Simulation summary

* WRe (space group Cmmm), -1% biaxial strain in the (100) plane: PBE (remark: without LO-TO splitting) highest optical phonon frequency at Γ 205 1/cm